First-principles data

PET-MAD-S 1.6 (machine-learned potential) predicts that SiGe5P8 (space group Pm, No. 6) has a formation energy per atom of 0.20 eV/atom.
DFT-r2SCAN predicts that a sheet of ZrPtS2Se2 (-0.75% biaxial strain in its plane) (remark: doubtful) has an ionisation energy of 5.68 eV.
DFT-PBEsol predicts that cesium potassium chloride (CsKCl2) (space group R-3m, No. 166) has an a-axis lattice constant of 4.626 Å, a c lattice constant of 22.97 Å, a D_calc of 2.842 g/cm^3, a mean nearest-neighbour (NN) spacing of 3.232 Å, a minimum first-shell distance around Cs of 3.406 Å and a longest Cs bond length in the first coordination shell of 3.406 Å.
DFT-PBE predicts that GST225 (space group Cm, No. 8) has a V/N of 32.2 Å³/atom.
rev-vdW-DF2 predicts that silicon(IV) oxide (space group Cc, No. 9) has a calculated bandgap energy of 5.43 eV. Measurements on SiO2 (amorphous, fused silica) find a band gap of 9.0 eV (298 K).
PBE+U gives Gd3Pd7BC (space group P63/mmc, No. 194) a formation energy per atom of -0.47 eV/atom.
LAK gives intermetallic AgCuPt (space group P3m1, No. 156) a near-Fermi-level density of states (DOS, window half-width ≈ 0.2 eV) of 0.326 states/eV per atom and a mean carrier speed at the Fermi energy of 9.334 10⁵ m/s.
MACE-MPA-0 (machine-learned potential) gives PbCaTi2O6 (space group I-42m) a min. optical phonon freq. at Γ (imag. as negative) of -132.8 cm-1.
DFT-PBE predicts that K5AuPBi (space group P63mc) (remark: doubtful) has a harmonic mean of the directional hole effective masses of 1.848 m₀.
PET-OMAD-S (machine-learned potential) predicts that tungsten molybdenum nitride (WMoN) (space group R3m, No. 160) has a formation energy per atom of -0.39 eV/atom.
CHGNet 0.3.0+D3(BJ) (machine-learned potential) gives HfZrS2TeSe (space group Pm, No. 6) (ε_biax = -3.6% in the (001) plane, all other strains zero) a strain energy E_s of 14.15 meV/atom and a ⟨σ_∥⟩ (tension positive) of -2.848 GPa.
DFT-PBEsol predicts that GaAl2P3 (space group P3m1) has a calculated bandgap energy of 1.43 eV.
DFT-PBE gives strontium aluminum zirconium oxide (SrAl6ZrO12) (space group C2, No. 5) (ε_biax = -3% in the (100) plane, all other strains zero) an average electron effective mass of 2.48 m₀.
DFT-PBE predicts that IrNi7Ge2Si6 (space group Pm, No. 6) (+1% (001) biaxial strain) has a V/N of 13.0 Å³/atom.
DFT-PBEsol gives dicalcium germanate (space group P-3m1, No. 164) a D_calc of 3.745 g/cm^3, a mean nearest-neighbour (NN) spacing of 1.881 Å, an a-axis lattice constant of 5.713 Å, a c lattice constant of 6.801 Å and a d_min(Ca–any atom) of 2.059 Å. In the lab, Ca2GeO4 (γ, olivine type, Pnma) shows a density of 3.53 g/cm³.
WC predicts that L12 PdNi3 has a near-Fermi-level density of states (DOS, window half-width ≈ 0.2 eV) of 1.618 states/eV per atom, a mean carrier speed at the Fermi energy of 2.628 10⁵ m/s, a spin polarization ratio near the Fermi energy of -76.65 % and a max. atomic spin moment m_s of 0.748 μ_B.